Relaxed structures from a DFT study of Zr on Au's site at the 1/2⟨110⟩ 60° dislocation in Au (Fm-3m)

They can include metastable forms and reference structures, such as a clean host or a free molecule. Learned potentials proposed many of the starting structures, and made any amorphous part.

The defect in the dipole's cell (Au629Zr), relaxed in PBEsol with the first 429 atoms held:
630
Lattice="43.9403 0 -0.7218 1.2405 28.2963 0.7132 0 0 8.6613" pbc="T T T"
Au 36.045 0.956 -0.277
Au 20.598 1.246 -0.286
Au 27.482 3.318 -0.309
Au 32.586 3.256 -0.284
Au 22.343 3.484 -0.265
Au 42.462 10.467 -0.264
Au 44.093 12.923 -0.321
Au 37.706 3.279 -0.156
Au 29.203 5.614 -0.243
Au 34.266 5.583 -0.192
Au 24.117 5.735 -0.234
Au 30.933 7.942 -0.177
Au 25.957 8.037 -0.189
Au 40.888 8.031 -0.162
Au 37.557 10.347 -0.157
Au 39.202 12.779 -0.186
Au 40.848 15.215 -0.201
Au 42.473 17.647 -0.219
Au 41.219 1.049 -0.068
Au 39.33 5.637 -0.109
Au 35.922 7.942 -0.146
Au 42.842 3.41 -0.025
Au 3.418 10.666 0.269
Au 1.867 8.208 0.388
Au 1.799 15.387 0.369
Au 20.11 27.293 0.397
Au 40.818 26.998 0.543
Au 42.774 22.468 0.58
Au 0.494 5.775 0.713
Au 44.384 24.811 0.692
Au 2.457 1.239 0.805
Au 4.097 3.591 0.917
Au 7.662 1.351 1.085
Au 30.035 3.273 1.136
Au 18.012 1.334 1.193
Au 12.848 1.4 1.218
Au 35.143 3.259 1.212
Au 24.919 3.391 1.15
Au 19.751 3.582 1.217
Au 31.735 5.588 1.218
Au 26.666 5.664 1.198
Au 21.545 5.822 1.233
Au 5.761 5.899 1.224
Au 43.357 8.107 1.224
Au 40.011 10.398 1.245
Au 41.647 12.837 1.196
Au 43.294 15.285 1.17
Au 38.634 0.983 1.28
Au 9.334 3.659 1.262
Au 14.542 3.7 1.284
Au 36.798 5.597 1.295
Au 16.305 5.97 1.303
Au 33.429 7.931 1.283
Au 28.44 7.978 1.257
Au 38.409 7.977 1.301
Au 23.492 8.119 1.263
Au 18.646 8.322 1.307
Au 41.597 20.023 1.274
Au 43.805 1.14 1.448
Au 40.27 3.332 1.357
Au 41.872 5.698 1.374
Au 11.007 5.981 1.366
Au 9.122 8.33 1.445
Au 13.89 8.419 1.369
Au 20.42 10.669 1.357
Au 15.572 10.831 1.417
Au 10.721 10.801 1.496
Au 12.356 13.234 1.533
Au 17.24 13.196 1.471
Au 18.917 15.545 1.533
Au 4.005 22.616 1.545
Au 2.067 27.171 1.468
Au 5.866 10.718 1.619
Au 7.485 13.149 1.627
Au 9.132 15.587 1.625
Au 14.023 15.634 1.564
Au 10.79 18.008 1.618
Au 15.715 18.008 1.606
Au 7.477 20.34 1.625
Au 12.456 20.394 1.639
Au 9.081 22.722 1.625
Au 5.604 24.982 1.56
Au 7.237 27.334 1.633
Au 4.296 8.295 1.67
Au 4.246 15.476 1.737
Au 5.88 17.917 1.686
Au 2.531 20.204 1.712
Au 17.445 20.357 1.665
Au 14.144 22.739 1.703
Au 10.732 25.063 1.705
Au 0.971 10.565 1.813
Au 2.598 13.026 1.765
Au 0.98 17.745 1.847
Au 15.841 25.058 1.786
Au 12.407 27.382 1.825
Au 17.54 27.356 1.858
Au 41.772 24.726 1.986
Au 43.414 27.073 2.108
Au 1.488 3.501 2.22
Au 3.093 5.848 2.314
Au 5.052 1.319 2.366
Au 36.045 0.956 2.61
Au 20.598 1.246 2.601
Au 10.262 1.38 2.627
Au 27.482 3.318 2.578
Au 32.586 3.256 2.603
Au 22.343 3.484 2.622
Au 6.723 3.623 2.591
Au 29.203 5.614 2.644
Au 42.462 10.467 2.623
Au 44.093 12.923 2.566
Au 44.024 20.101 2.555
Au 15.429 1.388 2.66
Au 37.706 3.279 2.731
Au 11.938 3.695 2.737
Au 17.148 3.66 2.698
Au 34.266 5.583 2.695
Au 24.117 5.735 2.653
Au 18.942 5.908 2.709
Au 30.933 7.942 2.711
Au 35.922 7.942 2.741
Au 25.957 8.037 2.698
Au 40.888 8.031 2.725
Au 21.054 8.219 2.725
Au 37.557 10.347 2.73
Au 39.202 12.779 2.701
Au 40.848 15.215 2.687
Au 42.473 17.647 2.668
Au 41.219 1.049 2.819
Au 39.33 5.637 2.779
Au 8.383 5.939 2.796
Au 13.651 5.997 2.784
Au 11.514 8.386 2.846
Au 16.263 8.397 2.781
Au 22.843 10.556 2.78
Au 17.998 10.77 2.828
Au 42.842 3.41 2.863
Au 13.146 10.839 2.897
Au 19.678 13.114 2.891
Au 14.798 13.238 2.943
Au 1.439 22.538 2.922
Au 3.031 24.902 2.941
Au 6.713 8.3 2.967
Au 8.297 10.752 2.992
Au 9.92 13.196 3.019
Au 11.576 15.624 3.033
Au 16.472 15.608 2.99
Au 18.173 17.963 3.049
Au 6.548 22.679 3.028
Au 4.653 27.264 2.984
Au 5.044 13.1 3.134
Au 6.69 15.538 3.118
Au 8.333 17.971 3.086
Au 13.252 18.023 3.052
Au 4.998 20.283 3.091
Au 9.963 20.378 3.069
Au 14.952 20.387 3.098
Au 11.613 22.74 3.112
Au 8.168 25.039 3.072
Au 3.418 10.666 3.156
Au 3.428 17.845 3.199
Au 16.676 22.719 3.165
Au 18.393 25.019 3.232
Au 13.289 25.069 3.204
Au 9.827 27.364 3.191
Au 1.867 8.208 3.275
Au 1.799 15.387 3.256
Au 20.11 27.293 3.284
Au 14.975 27.384 3.3
Au 40.818 26.998 3.43
Au 42.774 22.468 3.467
Au 0.494 5.775 3.6
Au 44.384 24.811 3.579
Au 2.457 1.239 3.692
Au 4.097 3.591 3.804
Au 7.662 1.351 3.972
Au 30.035 3.273 4.023
Au 24.919 3.391 4.037
Au 18.012 1.334 4.08
Au 12.848 1.4 4.105
Au 35.143 3.259 4.099
Au 19.751 3.582 4.104
Au 9.334 3.659 4.149
Au 31.735 5.588 4.105
Au 26.666 5.664 4.085
Au 21.545 5.822 4.12
Au 5.761 5.899 4.111
Au 28.44 7.978 4.144
Au 43.357 8.107 4.111
Au 40.011 10.398 4.132
Au 41.647 12.837 4.083
Au 43.294 15.285 4.057
Au 38.634 0.983 4.167
Au 40.27 3.332 4.244
Au 14.542 3.7 4.171
Au 36.798 5.597 4.182
Au 16.305 5.97 4.191
Au 33.429 7.931 4.17
Au 38.409 7.977 4.188
Au 23.492 8.119 4.15
Au 18.646 8.322 4.194
Au 20.42 10.669 4.245
Au 41.597 20.023 4.161
Au 43.805 1.14 4.335
Au 41.872 5.698 4.261
Au 11.007 5.981 4.253
Au 9.122 8.33 4.332
Au 13.89 8.419 4.257
Au 15.572 10.831 4.304
Au 10.721 10.801 4.383
Au 12.356 13.234 4.42
Au 17.24 13.196 4.358
Au 18.917 15.545 4.42
Au 4.005 22.616 4.433
Au 5.604 24.982 4.447
Au 2.067 27.171 4.355
Au 5.866 10.718 4.506
Au 7.485 13.149 4.514
Au 9.132 15.587 4.512
Au 14.023 15.634 4.451
Au 10.79 18.008 4.505
Au 15.715 18.008 4.493
Au 7.477 20.34 4.512
Au 12.456 20.394 4.526
Au 9.081 22.722 4.512
Au 7.237 27.334 4.52
Au 4.296 8.295 4.557
Au 4.246 15.476 4.624
Au 5.88 17.917 4.573
Au 2.531 20.204 4.599
Au 17.445 20.357 4.552
Au 14.144 22.739 4.59
Au 10.732 25.063 4.592
Au 0.971 10.565 4.7
Au 2.598 13.026 4.652
Au 0.98 17.745 4.734
Au 15.841 25.058 4.673
Au 12.407 27.382 4.712
Au 17.54 27.356 4.746
Au 41.772 24.726 4.873
Au 43.414 27.073 4.996
Au 1.488 3.501 5.107
Au 3.093 5.848 5.201
Au 5.052 1.319 5.253
Au 44.024 20.101 5.442
Au 36.045 0.956 5.497
Au 20.598 1.246 5.488
Au 10.262 1.38 5.514
Au 15.429 1.388 5.547
Au 27.482 3.318 5.465
Au 32.586 3.256 5.49
Au 22.343 3.484 5.51
Au 6.723 3.623 5.478
Au 29.203 5.614 5.531
Au 24.117 5.735 5.54
Au 42.462 10.467 5.51
Au 44.093 12.923 5.453
Au 37.706 3.279 5.618
Au 11.938 3.695 5.624
Au 17.148 3.66 5.586
Au 34.266 5.583 5.582
Au 18.942 5.908 5.596
Au 30.933 7.942 5.598
Au 35.922 7.942 5.628
Au 25.957 8.037 5.586
Au 40.888 8.031 5.612
Au 21.054 8.219 5.612
Au 37.557 10.347 5.617
Au 39.202 12.779 5.588
Au 40.848 15.215 5.574
Au 42.473 17.647 5.555
Au 41.219 1.049 5.706
Au 39.33 5.637 5.666
Au 8.383 5.94 5.683
Au 13.651 5.997 5.671
Au 11.514 8.386 5.733
Au 16.263 8.397 5.668
Au 22.843 10.556 5.667
Au 17.998 10.77 5.715
Au 42.842 3.41 5.75
Au 13.145 10.839 5.784
Au 19.678 13.114 5.778
Au 14.798 13.238 5.83
Au 1.439 22.538 5.809
Au 3.031 24.902 5.828
Au 6.713 8.3 5.855
Au 8.297 10.752 5.879
Au 9.92 13.196 5.906
Au 11.576 15.624 5.92
Au 16.472 15.608 5.877
Au 13.252 18.023 5.939
Au 18.173 17.963 5.936
Au 6.548 22.679 5.916
Au 4.653 27.264 5.871
Au 3.418 10.666 6.043
Au 5.044 13.1 6.021
Au 6.69 15.538 6.005
Au 8.333 17.971 5.973
Au 4.998 20.283 5.978
Au 9.963 20.378 5.956
Au 14.952 20.387 5.985
Au 11.613 22.74 5.999
Au 8.168 25.039 5.959
Au 1.799 15.387 6.143
Au 3.428 17.845 6.086
Au 16.676 22.719 6.052
Au 18.393 25.019 6.119
Au 13.289 25.069 6.091
Au 9.827 27.364 6.078
Au 1.867 8.208 6.162
Au 20.11 27.293 6.171
Au 14.975 27.384 6.187
Au 40.818 26.998 6.317
Au 42.774 22.468 6.354
Au 0.494 5.775 6.487
Au 44.384 24.811 6.466
Au 2.457 1.239 6.579
Au 4.097 3.591 6.692
Au 7.662 1.351 6.859
Au 30.035 3.273 6.91
Au 24.919 3.391 6.925
Au 43.294 15.285 6.944
Au 18.012 1.334 6.968
Au 12.848 1.4 6.992
Au 35.143 3.259 6.987
Au 19.751 3.582 6.991
Au 9.334 3.659 7.037
Au 31.735 5.588 6.992
Au 26.666 5.664 6.973
Au 21.545 5.822 7.007
Au 5.761 5.899 6.998
Au 28.44 7.978 7.031
Au 23.492 8.119 7.038
Au 43.357 8.107 6.999
Au 40.011 10.398 7.019
Au 41.647 12.837 6.971
Au 41.597 20.023 7.048
Au 38.634 0.983 7.053
Au 40.27 3.332 7.131
Au 14.542 3.7 7.058
Au 36.798 5.597 7.069
Au 41.872 5.698 7.149
Au 11.007 5.981 7.14
Au 16.305 5.97 7.078
Au 33.429 7.931 7.057
Au 38.409 7.977 7.075
Au 18.646 8.322 7.081
Au 13.89 8.419 7.144
Au 20.42 10.669 7.131
Au 43.805 1.14 7.223
Au 9.122 8.33 7.219
Au 15.572 10.831 7.191
Au 17.24 13.196 7.245
Au 2.067 27.171 7.242
Au 10.721 10.801 7.27
Au 12.356 13.234 7.307
Au 18.917 15.545 7.307
Au 14.023 15.634 7.338
Au 4.005 22.616 7.32
Au 5.604 24.982 7.334
Au 4.296 8.295 7.444
Au 5.866 10.718 7.393
Au 7.485 13.149 7.402
Au 9.132 15.587 7.399
Au 10.79 18.008 7.392
Au 15.715 18.008 7.38
Au 7.477 20.34 7.399
Au 12.456 20.394 7.413
Au 17.445 20.357 7.439
Au 9.081 22.722 7.399
Au 7.237 27.334 7.407
Au 2.598 13.026 7.539
Au 4.246 15.476 7.511
Au 5.88 17.917 7.461
Au 2.531 20.204 7.486
Au 14.144 22.739 7.477
Au 10.732 25.063 7.479
Au 0.971 10.565 7.586
Au 0.98 17.745 7.621
Au 15.841 25.058 7.56
Au 12.407 27.382 7.599
Au 17.54 27.356 7.633
Au 41.772 24.726 7.76
Au 43.414 27.073 7.883
Au 1.488 3.502 7.994
Au 5.052 1.319 8.14
Au 3.093 5.848 8.088
Au 44.024 20.101 8.33
Au 10.262 1.38 8.401
Au 15.429 1.388 8.434
Au 6.723 3.623 8.365
Au 11.938 3.695 8.511
Au 17.148 3.66 8.472
Au 18.942 5.908 8.483
Au 21.054 8.219 8.499
Au 8.383 5.939 8.569
Au 13.651 5.997 8.558
Au 11.514 8.386 8.62
Au 16.263 8.397 8.555
Au 22.843 10.556 8.554
Au 17.998 10.77 8.602
Au 6.713 8.3 8.741
Au 13.146 10.839 8.671
Au 19.678 13.114 8.665
Au 14.798 13.238 8.717
Au 1.439 22.538 8.695
Au 3.031 24.902 8.715
Au 8.297 10.752 8.766
Au 9.92 13.196 8.793
Au 11.576 15.624 8.807
Au 16.472 15.608 8.764
Au 13.252 18.023 8.826
Au 18.173 17.963 8.823
Au 9.963 20.378 8.843
Au 6.548 22.679 8.802
Au 8.168 25.039 8.846
Au 4.653 27.264 8.757
Au 5.044 13.1 8.908
Au 6.69 15.538 8.892
Au 8.333 17.971 8.86
Au 4.998 20.283 8.865
Au 14.952 20.387 8.872
Au 11.613 22.74 8.886
Au 16.676 22.719 8.939
Au 3.428 17.845 8.973
Au 18.393 25.019 9.006
Au 13.289 25.069 8.977
Au 9.827 27.364 8.965
Au 14.975 27.384 9.074
Au 30.9 0.942 -0.381
Au 25.761 1.05 -0.359
Au 32.635 10.303 -0.126
Au 27.718 10.378 -0.125
Au 29.417 12.729 -0.063
Au 34.316 12.69 -0.103
Au 35.973 15.117 -0.089
Au 37.604 17.563 -0.064
Au 24.538 12.891 -0.035
Au 31.091 15.093 -0.014
Au 26.219 15.237 0.035
Au 32.766 17.462 0.029
Au 39.19 20.027 -0.036
Au 21.356 15.451 0.074
Au 27.92 17.619 0.1
Au 23.054 17.788 0.143
Au 34.421 19.92 0.073
Zr 29.686 19.968 0.136
Au 32.059 22.285 0.147
Au 37.471 22.383 0.111
Au 24.845 20.124 0.198
Au 19.932 20.301 0.224
Au 26.902 22.435 0.215
Au 33.885 24.589 0.178
Au 28.702 24.696 0.229
Au 21.752 22.604 0.271
Au 39.136 24.699 0.309
Au 23.521 24.859 0.303
Au 30.44 26.948 0.263
Au 35.594 26.928 0.282
Au 25.264 27.104 0.325
Au 33.466 0.939 1.088
Au 28.335 0.983 1.064
Au 23.178 1.146 1.118
Au 30.171 10.324 1.318
Au 35.1 10.309 1.309
Au 25.275 10.455 1.324
Au 36.76 12.729 1.305
Au 38.408 15.166 1.304
Au 40.029 17.598 1.313
Au 31.865 12.689 1.364
Au 26.976 12.802 1.393
Au 22.11 13.006 1.427
Au 33.536 15.074 1.398
Au 35.186 17.506 1.432
Au 28.653 15.153 1.454
Au 23.788 15.341 1.499
Au 30.331 17.512 1.516
Au 36.798 19.989 1.477
Au 34.826 22.328 1.548
Au 25.48 17.677 1.567
Au 20.619 17.886 1.598
Au 32.066 19.874 1.57
Au 27.264 20.024 1.618
Au 29.494 22.377 1.639
Au 31.306 24.627 1.645
Au 36.517 24.654 1.642
Au 22.399 20.221 1.659
Au 40.103 22.427 1.665
Au 24.313 22.518 1.692
Au 19.209 22.674 1.725
Au 26.103 24.77 1.707
Au 33.022 26.917 1.695
Au 27.851 27.017 1.733
Au 20.95 24.95 1.774
Au 38.2 26.966 1.82
Au 22.683 27.201 1.807
Au 30.903 0.943 2.504
Au 25.756 1.062 2.522
Au 32.636 10.298 2.758
Au 27.717 10.376 2.762
Au 29.416 12.728 2.824
Au 34.315 12.688 2.785
Au 35.974 15.113 2.799
Au 37.606 17.563 2.823
Au 39.202 20.026 2.843
Au 24.541 12.895 2.852
Au 31.095 15.073 2.88
Au 26.22 15.234 2.922
Au 32.763 17.461 2.923
Au 21.355 15.45 2.961
Au 27.9 17.574 2.996
Au 23.054 17.786 3.029
Au 34.447 19.918 2.978
Au 29.668 19.952 3.007
Au 32.214 22.331 3.032
Au 37.48 22.385 2.997
Au 24.825 20.124 3.097
Au 19.92 20.299 3.105
Au 26.895 22.444 3.106
Au 33.924 24.624 3.064
Au 28.694 24.713 3.131
Au 30.443 26.951 3.148
Au 21.75 22.604 3.159
Au 39.143 24.7 3.196
Au 23.518 24.862 3.188
Au 35.604 26.939 3.169
Au 25.261 27.107 3.211
Au 33.468 0.942 3.977
Au 28.338 0.98 3.951
Au 23.178 1.149 4.006
Au 30.171 10.322 4.205
Au 35.1 10.308 4.196
Au 25.274 10.454 4.211
Au 36.761 12.727 4.192
Au 38.409 15.166 4.191
Au 40.032 17.599 4.2
Au 31.869 12.671 4.254
Au 26.975 12.799 4.281
Au 22.11 13.005 4.314
Au 28.657 15.144 4.344
Au 33.536 15.072 4.286
Au 35.186 17.503 4.318
Au 23.788 15.34 4.386
Au 30.332 17.509 4.399
Au 32.045 19.901 4.44
Au 36.834 19.987 4.363
Au 34.859 22.341 4.439
Au 25.476 17.681 4.455
Au 20.62 17.884 4.487
Au 27.265 20.031 4.498
Au 22.366 20.219 4.546
Au 29.542 22.385 4.508
Au 31.316 24.634 4.528
Au 36.533 24.662 4.53
Au 40.109 22.426 4.553
Au 24.31 22.522 4.577
Au 19.205 22.672 4.612
Au 26.101 24.778 4.594
Au 33.024 26.923 4.586
Au 27.837 27.047 4.618
Au 20.949 24.95 4.662
Au 38.205 26.969 4.708
Au 22.683 27.202 4.695
Au 30.903 0.942 5.394
Au 25.757 1.059 5.42
Au 32.636 10.294 5.652
Au 27.716 10.376 5.65
Au 29.417 12.727 5.712
Au 34.316 12.689 5.672
Au 24.542 12.895 5.74
Au 35.975 15.114 5.686
Au 37.606 17.564 5.709
Au 39.203 20.029 5.746
Au 31.094 15.085 5.758
Au 26.22 15.236 5.809
Au 21.356 15.45 5.848
Au 32.76 17.471 5.803
Au 34.443 19.92 5.828
Au 27.902 17.576 5.864
Au 23.053 17.787 5.919
Au 29.662 19.961 5.932
Au 32.217 22.335 5.911
Au 37.48 22.386 5.885
Au 24.82 20.123 5.957
Au 19.921 20.3 6.004
Au 26.887 22.448 5.977
Au 21.75 22.603 6.044
Au 33.927 24.625 5.954
Au 28.691 24.721 5.986
Au 30.443 26.95 6.039
Au 39.14 24.701 6.085
Au 23.519 24.861 6.077
Au 35.605 26.939 6.057
Au 25.261 27.105 6.1
Au 28.334 0.982 6.838
Au 33.467 0.938 6.865
Au 23.179 1.145 6.892
Au 30.172 10.323 7.093
Au 35.1 10.31 7.083
Au 25.275 10.455 7.098
Au 31.865 12.691 7.138
Au 36.76 12.729 7.08
Au 38.409 15.166 7.078
Au 40.029 17.599 7.087
Au 26.975 12.802 7.169
Au 22.11 13.006 7.201
Au 33.536 15.076 7.171
Au 28.654 15.152 7.234
Au 35.185 17.508 7.202
Au 23.789 15.341 7.274
Au 30.329 17.525 7.287
Au 25.482 17.68 7.343
Au 32.063 19.89 7.31
Au 36.798 19.989 7.25
Au 34.83 22.33 7.331
Au 20.619 17.885 7.374
Au 27.258 20.034 7.376
Au 22.398 20.221 7.434
Au 29.483 22.385 7.375
Au 40.102 22.425 7.44
Au 31.305 24.624 7.411
Au 36.516 24.655 7.42
Au 24.311 22.517 7.465
Au 19.209 22.674 7.499
Au 26.102 24.768 7.486
Au 20.95 24.95 7.548
Au 33.022 26.915 7.476
Au 27.85 27.016 7.506
Au 38.198 26.967 7.597
Au 22.683 27.201 7.582
